Formula; Space group; System; Method; Remark; Result; measured
trigonal PbSnBi2; No. 156; -; DFT-PBE; -; energy of formation 0.08 eV per atom; -
cubic cobalt ferrite; No. 227; -; DFT-PBEsol; -; largest spin moment on one atom 2.193 μB; -
alpha-zirconium monosilicide; -; (010) surface, 3.8 Å slab; DFT-PBE; -; work function 3.87 eV; -
Ge11Si; P1; Sb substituting for Ge (site 7 of 11), 1 in 22; PET-MAD-S 1.6 (machine-learned potential); -; substitution energy 0.71 eV; -
orthorhombic BaSrZrTiO6; No. 47; -; DFT-PBEsol; -; mean electron mass 0.59 electron masses; -
monoclinic diarsenic tritelluride; -; 2D sheet, 2-layer stack; HSE06@PBE; -; electron affinity 4.03 eV; -
marcasite FeTe2; Pnnm; (010) surface, 12.3 Å film; DFT-PBEsol; -; net moment 0.25 μB per atom; -
orthorhombic Y3InGa3AlN8; No. 21; -; DFT-PBEsol; -; mean electron mass 0.21 electron masses; -
orthorhombic Ge2NBr; No. 31; 2D sheet, 2-layer stack; optB88-vdW; -; electron affinity 4.61 eV; -
monoclinic Ge5STe4; No. 8; (010) surface, 4.2 Å slab; DFT-PBE; -; ionization potential 4.75 eV; -
orthorhombic In2Al2As3Sb; No. 25; -; DFT-PBEsol; -; volume 26.8 Å³ per atom; -
monoclinic InScTe3; No. 8; 2D sheet, 2-layer stack; DFT (LDA); doubtful; work function 4.97 eV; -
C40 CrSi2; P6222; (0001) surface, 10.5 Å film; LAK; -; work function 4.14 eV; CrSi2 (P6222): work function 3.7 eV
Hg2AsI; R3m; Se substituting for I, 1 in 7; PET-MAD-S 1.6 (machine-learned potential); -; substitution energy 0.08 eV; -
GaBi; P4/nmm; (001) surface, 4.7 Å film; DFT (LDA); -; work function 4.95 eV; -
trigonal ZnAl2; No. 164; (10-10) surface, 7.3 Å slab; r²SCAN+D4; -; calculated band gap 0.00 eV; -
tetragonal Au3CuIn2; No. 99; (110) surface, 7.5 Å slab; SevenNet-0 (machine-learned potential); -; surface energy 0.36 J/m²; -
monoclinic PdNi4; No. 12; (100) surface, 10.8 Å slab; DFT-r2SCAN; -; "mean distance to the nearest neighbour 2.427 Å; distance between the film's outermost nuclei 9.716 Å; shortest distance between two atoms 2.344 Å"; -
cubic indium metal; No. 229; (110) surface, 10.8 Å slab; optB88-vdW; -; work function 3.95 eV; In (phase not stated): work function 4.12 eV (polycrystal or average over low-index faces)
tetragonal CoCuAl2; No. 123; -; DFT (LDA); -; "density of states within about 0.2 eV of the Fermi level 0.510 states/eV per atom; mean Fermi velocity 4.438 10⁵ m/s; largest spin moment on one atom 0.001 μB"; -
monoclinic Li2ScAg2; No. 12; (110) surface, 6.9 Å slab; DFT-PBEsol; -; surface energy 1.04 J/m²; -
monoclinic OsRuAs4; No. 10; -; DFT-PBE; -; volume 17.3 Å³ per atom; -
rock-salt strontium monotelluride; No. 225; -; DFT-PBEsol; -; highest zone-centre vibration of the computed cell 130.2 cm⁻¹; -
monoclinic Sn2Ge3Si3; No. 6; neutral Ge_{Sn} center (site 1 of 2), 32 atoms/cell; DFT-PBE; -; density of states within about 0.4 eV of the Fermi level 0.092 states/eV per atom; -